DFT results

B2 HfRu, -3% (110) biaxial strain, out-of-plane dimension fixed; GGA-PBEsol; lowest optical phonon at the zone centre (negative if imaginary): 186.3 cm⁻¹